{"formula": "InGaAs₂", "case": "PKA on the As sublattice, CuAu-ordered ZB, first shell 2 Ga and 2 In, 144 atoms per supercell, 0 K, recoil direction [1 -0.03 0.14], 47° off the closest bond, b = 1.8 Å from the Ga atom 4.5 Å downstream, single run, E_R = 11.9 eV", "xc": "r2SCAN molecular dynamics", "distance of the struck atom from its site (at 678.45 fs) [Å]": 3.14}
{"formula": "GaN", "sg": "P6₃mc, No. 186", "case": "PKA on the Ga sublattice, wurtzite phase, 74 eV PKA bonded to 4 N, 192 atoms, T = 0 K, launched ~3° off [11-20] and 33° off the vector to a bonded neighbor, aimed to miss the Ga atom 3.2 Å ahead by 0.2 Å, one MD run", "xc": "r2SCAN molecular dynamics", "remark": "the pseudopotentials are a few % off in the closest collision", "distance of the struck atom from its site (at 651.34 fs) [Å]": 0.19}
{"formula": "WSe₂", "case": "PKA on the Se sublattice, 2H, PKA with 3 W neighbours, 150 atoms, T = 0 K, r2SCAN+rVV10 lattice, direction [-1 0.04 0.96 0.42], 4° from the closest bond vector, passing 0.2 Å from the W atom 2.5 Å ahead, one run with E_PKA = 35.7 eV", "xc": "r2SCAN molecular dynamics", "distance of the struck atom from its site (at 694.97 fs) [Å]": 0.50, "distance of the struck atom from its site (at 1040.55 fs) [Å]": 0.64}